{"compound": "SnZnS2", "space_group": "R-3m", "method": "PBEsol", "lowest optical phonon at the zone centre (negative if imaginary) [cm⁻¹]": -34.71}
{"compound": "CaMgZn2Al", "space_group": "I-4m2", "system": "+1.5% biaxial strain in the (001) plane", "method": "PBEsol", "volume [Å³ per atom]": 21}
{"compound": "WTa2S5Te", "space_group": "P3m1, #156", "method": "rVV10", "theoretical band gap [eV]": 0.0}
{"compound": "YGeS", "space_group": "P4/nmm, #129", "method": "r2SCAN", "resistivity from phonons at 300 K (in the basal plane) [μΩ cm]": 18.96, "resistivity from phonons at 300 K (along c) [μΩ cm]": 356.0, "electron-phonon coupling constant λ": 0.643, "electrons' mean free path at 300 K [nm]": 6.139}
{"compound": "Zr2HgN", "space_group": "Cmcm, #63", "method": "PBEsol", "density of states within about 0.2 eV of the Fermi level [states/eV per atom]": 0.519, "shear modulus (Hill average) [GPa]": 69.77, "Young's modulus (Hill average) [GPa]": 182.0, "Poisson's ratio (Hill average)": 0.304, "longitudinal speed of sound in a polycrystal [km/s]": 4.962, "transverse speed of sound in a polycrystal [km/s]": 2.633}
{"compound": "BSeF", "space_group": "Amm2, #38", "method": "HSE06+D3", "volume [Å³ per atom]": 21}
{"compound": "Pt4AgTi3Cu2", "space_group": "Pmmm", "method": "r2SCAN", "volume [Å³ per atom]": 15}
{"compound": "HgZn3SeTe3", "space_group": "Pmm2", "method": "PBEsol", "lowest optical phonon at the zone centre (negative if imaginary) [cm⁻¹]": 26.83}
{"compound": "IF3", "space_group": "Cmc21, #36", "method": "rVV10", "lowest optical phonon at the zone centre (negative if imaginary) [cm⁻¹]": 24.04}
{"compound": "Ag2GeTe2O", "space_group": "Cmc21, #36", "method": "MACE-MPA-0 (machine-learned potential)", "lowest optical phonon at the zone centre (negative if imaginary) [cm⁻¹]": 28.75}
{"compound": "WCr2", "space_group": "Fd-3m, #227", "method": "HSE06", "theoretical band gap [eV]": 0.0}
{"compound": "Cs2TaOI4Br", "space_group": "I4mm, #107", "method": "r2SCAN", "formation energy [eV per atom]": -1.7}
{"compound": "LaYPt2B2N2", "space_group": "P4mm, #99", "method": "PBEsol", "formation energy [eV per atom]": -1.2}
{"compound": "BeZn4Se2Te3", "space_group": "Cm", "method": "PBE0", "lowest optical phonon at the zone centre (negative if imaginary) [cm⁻¹]": 49.33}
{"compound": "CaBi2S4", "space_group": "R-3m, #166", "method": "SevenNet-l3i5+D3(BJ) (machine-learned potential)", "lowest optical phonon at the zone centre (negative if imaginary) [cm⁻¹]": 33.87}
{"compound": "InAl4P2Sb3", "space_group": "R3m", "method": "r2SCAN", "density [g/cm³]": 4.040, "mean distance to the nearest neighbour [Å]": 2.537, "lattice constant a [Å]": 4.212, "lattice constant c [Å]": 52.16, "mean distance from the Sb site to its 4 nearest neighbours [Å]": 2.655}